{"compound": "wurtzite-type GaN with indium substituted on 33.3% of the cation sites", "system": "(0001) film, εxx = εyy = +3%, single SQS cell (Ga32In16N48), single ferroelectric domain", "method": "GGA-PBEsol", "remark": "not checked against measurements", "elastic tensor component C11 [GPa]": 247, "elastic tensor component C12 [GPa]": 83, "elastic tensor component C13 [GPa]": 83, "elastic tensor component C33 [GPa]": 259, "elastic tensor component C44 [GPa]": 77}